{"compound": "Ti₂CN", "space_group": "#141", "system": "O bound to the Ti vacancy", "method": "PBEsol on rescaled r2SCAN geometries", "remark": "not checked against measurements; the lowest interstitial has a host atom off its site, which may take a high barrier to reach; in the undisturbed crystal it would dissolve less, bind to vacancies much more strongly and perhaps move faster", "log10 of the vacancy concentration per host atom required to trap 50% of the O at 100 °C": -57.8, "log10 of the vacancy concentration per host atom required to trap 50% of the O at 400 °C": -32.0, "log10 of the vacancy concentration per host atom required to trap 50% of the O at 800 °C": -20.1}
{"compound": "Nb2N", "space_group": "P-31m", "system": "O trapped at a vacancy of Nb", "method": "r2SCAN+rVV10 on rescaled r2SCAN geometries", "remark": "not checked against measurements", "log10 of the vacancy concentration per host atom required to trap 50% of the O at 100 °C": -16.7, "log10 of the vacancy concentration per host atom required to trap 50% of the O at 400 °C": -9.7, "log10 of the vacancy concentration per host atom required to trap 50% of the O at 800 °C": -6.4}